Computed values

At the HSE06 with spin-orbit coupling where it matters, averaged at 300 K, over all directions level, In2GeTe4 (I-4, no. 82) shows a mean hole mass in HSE06 of 0.92 mₑ.